Relaxed structures from a DFT study of the Sb vacancy at the Al core of the 30° Shockley partial in AlSb (F-43m)

They can include metastable forms and reference structures, such as a clean host or a free molecule. Learned potentials proposed many of the starting structures, and made any amorphous part.

The defect in the dipole's cell (Al288Sb287, charge +3), relaxed in r2SCAN:
575
Lattice="23.3494 -21.4254 1.0394 22.1577 21.4254 -0.9375 0 0 17.4789" pbc="T T T"
Sb 13.605 10.238 -0.414
Al 31.302 11.132 -0.311
Al 16.133 11.158 -0.314
Sb 16.143 13.868 -0.345
Sb 18.732 6.696 -0.22
Sb 26.323 6.679 -0.154
Al 21.261 7.577 -0.174
Al 28.832 7.572 -0.2
Sb 28.793 10.238 -0.227
Sb 21.223 10.254 -0.21
Al 23.75 11.134 -0.191
Sb 23.743 13.81 -0.173
Al 18.693 14.73 -0.217
Al 26.265 14.693 -0.19
Sb 18.737 17.419 -0.157
Sb 23.892 3.12 -0.064
Al 18.809 4.022 -0.132
Al 26.402 4.009 -0.072
Sb 26.281 17.368 -0.12
Al 21.293 18.303 -0.097
Sb 14.12 -0.479 0.14
Sb 21.535 -0.43 0.079
Sb 29.204 -0.436 0.142
Al 16.581 0.464 0.057
Al 24.056 0.452 0.081
Al 31.728 0.47 0.146
Al 21.664 -3.1 0.195
Al 14.141 -3.158 0.3
Al 29.287 -3.11 0.29
Sb 34.354 -4.02 0.414
Al 11.681 -6.852 0.501
Al 34.405 -6.743 0.513
Sb 11.707 -4.224 0.506
Sb 9.137 -7.636 0.645
Al 36.949 -3.621 0.651
Al 6.631 -3.154 0.761
Sb 6.669 -0.461 0.916
Al 4.217 0.485 1.017
Sb 44.76 -0.437 1.107
Al 42.241 0.479 1.14
Al 35.793 0.692 1.318
Sb 4.599 3.138 1.308
Al 7.172 4.001 1.388
Sb 7.231 6.681 1.492
Al 37.626 4.353 1.667
Sb 37.632 6.958 1.682
Al 9.785 7.527 1.7
Sb 12.441 3.073 1.825
Sb 35.219 3.264 1.823
Al 12.336 11.133 1.752
Sb 14.912 6.681 1.863
Al 17.443 7.585 1.942
Al 32.594 7.64 1.876
Sb 17.416 10.272 1.886
Sb 32.577 10.295 1.87
Sb 10.419 -0.661 1.989
Al 14.972 4.003 1.954
Al 30.173 4.03 2.046
Sb 22.533 6.687 2.023
Sb 30.107 6.698 1.984
Al 25.054 7.569 2.027
Sb 25.012 10.242 1.995
Al 19.951 11.149 1.964
Al 27.531 11.123 1.965
Sb 19.954 13.833 1.971
Sb 27.514 13.793 1.982
Al 22.49 14.712 2.013
Sb 20.092 3.13 2.079
Sb 27.682 3.118 2.12
Al 22.614 4.014 2.105
Sb 22.527 17.391 2.084
Al 25.06 18.287 2.085
Sb 33.31 -0.371 2.245
Al 22.931 -17.368 2.348
Sb 17.755 -0.433 2.3
Sb 25.361 -0.439 2.276
Al 12.813 0.448 2.256
Al 20.267 0.463 2.261
Al 27.876 0.452 2.279
Sb 20.408 -18.285 2.401
Sb 22.993 -14.693 2.44
Al 25.526 -13.808 2.45
Sb 22.949 -3.986 2.388
Al 17.886 -3.103 2.409
Al 25.471 -3.11 2.403
Al 18.015 -13.711 2.513
Sb 17.998 -11.057 2.538
Sb 25.552 -11.127 2.484
Al 20.518 -10.196 2.487
Al 28.086 -10.248 2.533
Sb 28.089 -7.56 2.507
Sb 20.486 -7.531 2.469
Al 23.007 -6.657 2.455
Sb 15.381 -4.008 2.501
Sb 30.618 -3.977 2.495
Al 15.423 -6.679 2.553
Al 30.625 -6.675 2.588
Al 10.389 -3.274 2.616
Al 33.153 -3.052 2.584
Sb 33.156 -11.199 2.688
Al 12.936 -10.25 2.687
Sb 12.92 -7.594 2.715
Sb 35.695 -7.587 2.734
Al 7.872 -6.76 2.845
Al 38.229 -6.696 2.882
Sb 7.875 -4.095 2.898
Sb 38.281 -3.952 2.927
Al 8.133 0.454 2.992
Al 38.38 0.732 3
Al 40.849 -3.06 3.057
Sb 3.021 -0.454 3.199
Al 0.525 0.476 3.231
Sb 40.87 -0.365 3.268
Sb 8.493 3.076 3.56
Sb 38.81 3.273 3.759
Al 11.075 3.9 3.942
Sb 11.071 6.605 3.915
Al 36.366 7.696 3.905
Al 33.894 4.074 4.04
Sb 33.884 6.737 4.02
Al 13.607 7.537 4.024
Sb 13.606 10.235 3.961
Sb 16.153 13.847 4.046
Sb 18.725 6.694 4.146
Sb 28.8 10.248 4.146
Al 16.136 11.146 4.058
Al 31.312 11.144 4.072
Al 18.692 14.733 4.148
Sb 16.265 3.119 4.181
Sb 31.442 3.122 4.233
Al 18.799 4.015 4.24
Sb 26.329 6.685 4.216
Al 21.255 7.578 4.196
Al 28.839 7.578 4.171
Sb 21.221 10.257 4.156
Al 23.749 11.139 4.178
Sb 23.748 13.818 4.194
Al 26.274 14.704 4.179
Sb 18.729 17.422 4.207
Sb 26.315 17.384 4.246
Sb 23.9 3.124 4.303
Al 26.409 4.014 4.293
Al 21.278 18.304 4.273
Sb 21.571 -0.432 4.441
Sb 29.233 -0.447 4.446
Al 24.079 0.456 4.442
Al 31.773 0.473 4.386
Sb 24.159 -18.281 4.522
Al 26.7 -17.383 4.54
Al 16.422 0.457 4.453
Al 19.183 -17.319 4.585
Sb 26.775 -14.708 4.636
Al 21.753 -13.777 4.633
Sb 24.274 -7.552 4.647
Sb 19.161 -3.993 4.591
Sb 26.764 -3.999 4.603
Al 21.673 -3.103 4.563
Al 29.295 -3.121 4.649
Sb 13.886 -0.458 4.565
Sb 19.229 -14.653 4.676
Al 29.317 -13.833 4.706
Sb 21.763 -11.105 4.667
Sb 29.351 -11.148 4.729
Al 16.726 -10.213 4.74
Al 24.29 -10.228 4.666
Sb 16.701 -7.55 4.725
Al 19.217 -6.662 4.657
Al 26.804 -6.678 4.677
Al 14.097 -3.126 4.676
Al 31.89 -10.277 4.848
Sb 31.902 -7.578 4.794
Sb 34.455 -3.957 4.802
Sb 14.206 -11.091 4.855
Al 11.62 -6.674 4.885
Al 34.431 -6.669 4.895
Sb 11.583 -3.98 4.892
Sb 9.129 -7.614 5.024
Al 6.69 -3.161 5.127
Al 36.992 -3.086 5.123
Sb 6.931 -0.476 5.23
Sb 37.323 -0.39 5.266
Al 4.396 0.455 5.35
Sb 44.728 -0.435 5.472
Al 42.231 0.506 5.498
Sb 4.624 3.124 5.669
Al 7.186 3.993 5.739
Sb 7.24 6.676 5.849
Al 37.638 4.176 5.996
Sb 37.633 6.819 6.053
Al 9.788 7.53 6.061
Al 12.334 11.145 6.12
Al 35.132 0.712 6.156
Sb 12.399 3.047 6.218
Sb 14.9 6.66 6.237
Al 32.618 7.573 6.246
Sb 32.586 10.244 6.232
Sb 35.136 3.312 6.269
Al 14.949 3.976 6.334
Sb 30.112 6.682 6.349
Al 17.435 7.569 6.313
Sb 17.415 10.255 6.258
Al 19.948 11.147 6.331
Al 27.526 11.119 6.337
Sb 19.952 13.832 6.338
Sb 20.098 3.131 6.444
Al 30.174 4.015 6.426
Sb 22.533 6.689 6.391
Al 25.054 7.568 6.397
Sb 25.007 10.241 6.365
Sb 27.503 13.789 6.358
Al 22.487 14.715 6.38
Sb 22.527 17.394 6.447
Al 25.06 18.293 6.443
Sb 27.682 3.107 6.484
Al 22.618 4.015 6.472
Sb 17.781 -0.439 6.606
Sb 25.373 -0.443 6.634
Al 27.897 0.443 6.622
Al 20.286 0.463 6.599
Sb 20.38 -18.264 6.748
Al 22.912 -17.368 6.713
Sb 32.88 -0.468 6.715
Sb 22.987 -14.694 6.807
Al 25.517 -13.808 6.82
Sb 20.478 -7.545 6.845
Al 23 -6.666 6.826
Sb 15.382 -4.018 6.843
Sb 22.944 -3.993 6.759
Al 17.886 -3.109 6.765
Al 25.466 -3.116 6.767
Al 12.662 0.43 6.808
Al 17.996 -13.752 6.883
Sb 17.985 -11.09 6.915
Sb 25.545 -11.132 6.853
Al 28.078 -10.259 6.904
Al 20.506 -10.214 6.859
Sb 28.074 -7.578 6.876
Al 15.426 -6.688 6.912
Sb 30.58 -4.017 6.87
Al 12.928 -10.253 7.039
Sb 12.918 -7.599 7.018
Al 30.606 -6.703 6.958
Al 33.119 -3.147 6.952
Sb 33.158 -11.197 7.054
Sb 35.7 -7.579 7.104
Al 7.861 -6.768 7.231
Al 10.361 -3.273 7.196
Al 38.236 -6.694 7.266
Sb 7.849 -4.106 7.308
Sb 38.293 -4 7.292
Al 40.847 -3.112 7.453
Sb 3.052 -0.445 7.499
Al 7.97 0.479 7.548
Al 0.548 0.476 7.559
Al 38.568 0.556 7.584
Sb 41.027 -0.432 7.687
Sb 10.351 -0.655 7.806
Sb 8.449 3.104 7.95
Sb 38.809 3.178 8.131
Al 11.047 3.914 8.323
Sb 11.058 6.613 8.286
Al 36.37 7.659 8.268
Sb 13.604 10.232 8.325
Sb 33.881 6.717 8.439
Al 13.599 7.537 8.393
Al 16.139 11.133 8.431
Al 31.309 11.108 8.43
Sb 16.159 13.822 8.417
Sb 16.286 3.118 8.548
Al 33.882 4.051 8.538
Sb 18.731 6.698 8.517
Al 28.84 7.558 8.543
Sb 28.795 10.227 8.512
Sb 21.216 10.262 8.528
Al 23.744 11.139 8.549
Al 18.696 14.713 8.529
Sb 31.412 3.131 8.634
Al 18.81 4.023 8.606
Sb 26.328 6.67 8.584
Al 21.258 7.582 8.565
Sb 23.731 13.817 8.567
Al 26.255 14.698 8.55
Sb 18.748 17.396 8.597
Sb 26.267 17.374 8.622
Sb 23.898 3.115 8.672
Al 26.41 3.999 8.666
Al 21.293 18.297 8.653
Sb 21.549 -0.432 8.813
Al 24.077 0.447 8.81
Al 16.579 0.462 8.797
Sb 24.154 -18.282 8.881
Al 26.699 -17.391 8.897
Al 21.663 -3.104 8.932
Sb 14.116 -0.48 8.881
Sb 29.122 -0.466 8.857
Al 31.6 0.484 8.878
Al 19.165 -17.349 8.957
Sb 19.221 -14.681 9.047
Sb 26.775 -14.715 8.997
Al 21.743 -13.795 9.003
Sb 21.755 -11.123 9.037
Al 24.28 -10.242 9.036
Sb 24.262 -7.567 9.016
Al 19.203 -6.664 9.028
Al 26.787 -6.693 9.045
Sb 19.146 -3.991 8.962
Sb 26.736 -4.017 8.971
Al 14.139 -3.16 9.042
Al 29.259 -3.14 9.019
Al 29.319 -13.848 9.069
Sb 29.349 -11.162 9.096
Al 16.713 -10.223 9.11
Sb 16.685 -7.555 9.097
Sb 14.193 -11.105 9.218
Al 31.888 -10.286 9.216
Sb 31.898 -7.589 9.162
Sb 34.462 -3.954 9.182
Al 11.677 -6.852 9.252
Al 34.426 -6.663 9.258
Sb 11.703 -4.224 9.251
Sb 9.138 -7.654 9.385
Al 6.619 -3.15 9.502
Al 37.037 -3.102 9.477
Sb 6.646 -0.457 9.662
Sb 37.305 -0.429 9.714
Al 4.184 0.483 9.768
Sb 44.82 -0.445 9.856
Al 42.328 0.484 9.903
Sb 4.583 3.134 10.052
Al 7.16 3.997 10.129
Sb 7.224 6.675 10.232
Al 37.61 4.098 10.383
Sb 37.633 6.754 10.412
Al 9.778 7.521 10.438
Al 12.329 11.131 10.485
Sb 12.439 3.073 10.563
Sb 14.911 6.677 10.601
Al 32.61 7.598 10.632
Sb 17.419 10.258 10.635
Sb 32.582 10.261 10.609
Sb 10.41 -0.658 10.729
Sb 35.159 3.127 10.697
Al 14.971 4 10.693
Sb 30.11 6.686 10.732
Al 17.444 7.575 10.686
Sb 25.009 10.238 10.73
Al 19.95 11.15 10.711
Al 27.528 11.118 10.701
Sb 19.951 13.834 10.727
Sb 27.509 13.79 10.717
Sb 20.095 3.128 10.816
Al 22.618 4.01 10.844
Al 30.163 4.018 10.828
Sb 22.533 6.685 10.759
Al 25.055 7.564 10.764
Al 22.484 14.716 10.762
Sb 22.518 17.395 10.843
Al 25.05 18.29 10.835
Sb 27.674 3.105 10.869
Sb 17.761 -0.435 11.037
Sb 25.355 -0.448 11.022
Al 12.807 0.448 10.995
Al 27.871 0.44 11.043
Al 20.277 0.46 10.997
Sb 20.385 -18.275 11.122
Al 22.913 -17.378 11.084
Sb 22.938 -4 11.126
Al 17.887 -3.107 11.148
Al 25.459 -3.121 11.142
Sb 32.864 -0.472 11.074
Sb 22.986 -14.704 11.177
Al 17.985 -13.777 11.249
Al 25.516 -13.822 11.187
Sb 25.537 -11.145 11.222
Al 20.498 -10.227 11.225
Sb 20.473 -7.556 11.209
Sb 28.056 -7.594 11.243
Al 22.994 -6.673 11.194
Sb 15.382 -4.015 11.241
Sb 30.537 -4.041 11.23
Al 35.312 0.49 11.221
Sb 17.979 -11.112 11.278
Al 28.069 -10.273 11.269
Al 15.422 -6.687 11.295
Al 30.584 -6.722 11.317
Al 33.053 -3.142 11.29
Sb 33.151 -11.207 11.426
Al 12.938 -10.271 11.439
Al 10.382 -3.27 11.355
Sb 12.922 -7.611 11.46
Sb 35.692 -7.598 11.465
Al 7.867 -6.761 11.576
Al 38.233 -6.727 11.63
Sb 7.87 -4.095 11.632
Sb 38.293 -4.044 11.65
Al 8.122 0.455 11.73
Al 40.843 -3.139 11.833
Sb 2.991 -0.452 11.967
Al 0.482 0.467 12.026
Al 38.641 0.491 11.977
Sb 41.083 -0.468 12.079
Sb 8.488 3.075 12.298
Sb 38.832 3.135 12.517
Al 36.387 7.61 12.629
Al 11.072 3.897 12.68
Sb 11.067 6.6 12.653
Sb 13.603 10.227 12.694
Sb 33.88 6.727 12.806
Al 13.604 7.531 12.762
Al 16.137 11.125 12.81
Al 31.307 11.149 12.794
Sb 16.159 13.818 12.786
Sb 16.266 3.119 12.919
Al 33.898 4.066 12.85
Sb 18.726 6.689 12.89
Al 21.257 7.574 12.935
Al 28.837 7.575 12.914
Sb 28.798 10.245 12.881
Sb 21.222 10.253 12.898
Al 23.751 11.135 12.917
Sb 23.75 13.814 12.934
Al 18.689 14.724 12.916
Al 26.276 14.701 12.917
Sb 23.899 3.119 13.046
Sb 31.436 3.115 13.013
Al 18.801 4.012 12.979
Al 26.408 4.008 13.043
Sb 26.327 6.68 12.955
Sb 18.72 17.414 13.002
Sb 26.317 17.381 12.986
Al 21.266 18.304 13.04
Sb 21.572 -0.437 13.184
Al 16.425 0.457 13.188
Al 24.082 0.451 13.192
Sb 24.131 -18.289 13.27
Al 19.164 -17.352 13.332
Al 26.68 -17.395 13.286
Sb 19.16 -4.001 13.331
Sb 26.74 -4.012 13.346
Al 21.672 -3.109 13.305
Sb 13.888 -0.458 13.3
Sb 29.17 -0.453 13.264
Al 31.686 0.461 13.278
Sb 19.224 -14.683 13.417
Sb 26.761 -14.72 13.378
Al 21.744 -13.795 13.371
Al 29.303 -13.849 13.447
Sb 21.753 -11.122 13.407
Al 24.279 -10.241 13.404
Sb 24.261 -7.565 13.387
Al 19.214 -6.672 13.396
Al 26.788 -6.69 13.416
Al 14.097 -3.126 13.412
Al 29.264 -3.129 13.394
Sb 29.333 -11.169 13.468
Al 16.723 -10.235 13.475
Sb 16.7 -7.568 13.462
Sb 31.863 -7.618 13.526
Sb 34.355 -4.036 13.511
Sb 36.648 -0.386 13.516
Sb 14.22 -11.158 13.584
Al 31.871 -10.307 13.585
Al 11.618 -6.671 13.616
Al 34.385 -6.721 13.613
Sb 11.583 -3.978 13.625
Al 36.845 -3.072 13.661
Sb 9.127 -7.611 13.751
Al 6.691 -3.162 13.864
Sb 6.929 -0.476 13.972
Al 4.393 0.452 14.099
Sb 44.661 -0.436 14.302
Al 42.135 0.502 14.375
Sb 4.621 3.121 14.409
Al 7.184 3.991 14.479
Sb 7.237 6.673 14.59
Al 37.622 4.094 14.751
Sb 37.655 6.757 14.797
Al 9.787 7.523 14.802
Al 12.333 11.129 14.854
Sb 12.401 3.047 14.956
Sb 35.155 3.214 15.044
Sb 14.9 6.66 14.976
Al 32.595 7.63 14.974
Sb 17.418 10.251 15.008
Sb 32.576 10.287 14.964
Al 14.951 3.976 15.072
Sb 22.533 6.686 15.13
Sb 30.107 6.69 15.096
Al 17.436 7.564 15.059
Al 25.053 7.567 15.134
Sb 25.009 10.239 15.102
Al 19.952 11.138 15.077
Al 27.527 11.119 15.073
Sb 19.96 13.822 15.091
Sb 27.508 13.788 15.094
Al 22.495 14.707 15.124
Sb 20.096 3.129 15.185
Sb 27.682 3.113 15.24
Al 22.616 4.013 15.213
Al 30.177 4.019 15.188
Sb 22.538 17.386 15.192
Al 25.068 18.289 15.186
Sb 17.779 -0.439 15.343
Al 20.283 0.461 15.338
Sb 25.358 -0.443 15.403
Al 27.876 0.448 15.418
Sb 20.354 -18.268 15.519
Al 22.898 -17.378 15.471
Sb 22.944 -3.995 15.504
Al 17.887 -3.109 15.502
Al 25.465 -3.115 15.517
Sb 33.076 -0.398 15.504
Al 12.669 0.431 15.545
Sb 22.977 -14.702 15.552
Al 17.997 -13.765 15.619
Al 25.509 -13.812 15.561
Sb 25.539 -11.135 15.593
Al 28.073 -10.261 15.642
Al 20.504 -10.22 15.599
Sb 28.069 -7.577 15.616
Sb 20.477 -7.549 15.586
Al 15.427 -6.686 15.644
Al 22.999 -6.668 15.569
Sb 15.383 -4.016 15.579
Sb 30.571 -4.005 15.607
Al 33.092 -3.085 15.643
Sb 17.985 -11.101 15.654
Al 12.932 -10.255 15.747
Sb 12.922 -7.6 15.741
Al 30.6 -6.697 15.686
Sb 33.154 -11.205 15.792
Sb 35.686 -7.595 15.823
Al 35.585 0.669 15.765
Sb 38.24 -3.93 15.878
Al 10.365 -3.271 15.93
Al 7.864 -6.766 15.962
Al 38.211 -6.681 15.96
Sb 7.854 -4.106 16.042
Al 40.794 -3.061 16.217
Sb 3.055 -0.449 16.25
Al 0.551 0.471 16.323
Al 7.983 0.48 16.283
Sb 10.361 -0.655 16.542
Sb 40.648 -0.371 16.538
Sb 8.456 3.106 16.687
Sb 38.783 3.267 17.003
Sb 11.062 6.615 17.026
Al 36.371 7.706 16.964
Al 11.053 3.916 17.062
Al 13.604 7.54 17.133
Al 33.903 4.175 17.179
Sb 33.869 6.816 17.157
Sb 16.285 3.119 17.288
Al 38.203 0.687 17.446
Sb 31.468 3.134 17.371
Sb 24.162 -18.286 17.627
Al 26.705 -17.389 17.638
Al 19.181 -17.343 17.745
Sb 26.774 -14.713 17.737
Al 21.744 -13.79 17.747
Sb 19.147 -3.985 17.701
Sb 26.761 -4 17.718
Sb 19.216 -14.671 17.797
Al 29.318 -13.85 17.81
Sb 29.343 -11.164 17.836
Sb 21.76 -11.116 17.779
Al 16.72 -10.204 17.841
Al 24.286 -10.234 17.777
Sb 24.273 -7.558 17.759
Sb 16.689 -7.54 17.833
Al 19.207 -6.655 17.766
Al 26.801 -6.678 17.789
Sb 14.196 -11.066 17.936
Sb 31.871 -7.605 17.898
Al 31.882 -10.302 17.955
